Calculated properties

Calculations on the (100) Sn4S5 surface (C2/m, #12) with r2SCAN yield a surface energy γ of 0.07 J m⁻².
With r2SCAN, we obtain for the (100) Mn23B6 surface (Fm-3m, #225) a surface energy γ of 2.40 J m⁻².
Calculations on the (010) Cs2SiO2S surface (C2/m, #12) with r2SCAN+rVV10 yield a surface energy γ of 0.29 J m⁻².
With r2SCAN, we obtain for the (301) alpha-niobium hemicarbide surface (Pnma, #62) a surface energy γ of 2.86 J m⁻².
Calculations on the (10-10) HoTa7O19 surface (P-6c2, #188) with r2SCAN yield a surface energy γ of 1.22 J m⁻².
Calculations on the (111) FeCo7 surface (Fm-3m, #225) with r2SCAN yield a surface energy γ of 2.49 J m⁻².
Calculations on the (230) Sc2FeRu2Rh3B2 surface (Pbam, #55) with r2SCAN yield a surface energy γ of 2.55 J m⁻².
With r2SCAN, we obtain for the (10-12) LuRuGe surface (P-62m, #189) a surface energy γ of 1.97 J m⁻².
Calculations on the (110) VW3 surface (Fm-3m, #225) with r2SCAN yield a surface energy γ of 3.44 J m⁻².
With r2SCAN, we obtain for the (10-10) facet of strontium zinc tantalate (Sr3ZnTa2O9) (P-3m1, #164) a surface energy γ of 1.08 J m⁻².
Calculations on the (110) Ag2GaBS4 surface (I-4, #82) with r2SCAN yield a surface energy γ of 0.70 J m⁻².
Calculations on the (311) α-LiMgP surface with r2SCAN (remark: perhaps lowered by a distortion) yield a surface energy γ of 0.08 J m⁻².